DFT results

* ordered ZnS0.4Se0.2Te0.4 (space group Cm, no. 8), neutral native Se interstitial (Se_i), 30-atom host supercell: HSE06 maximum atomic displacement in the host lattice 1.135 Å
* In3Ga2AlSb6 (space group P2), neutral O interstitial, 24-atom cell: r²SCAN maximum atomic displacement in the host lattice 0.593 Å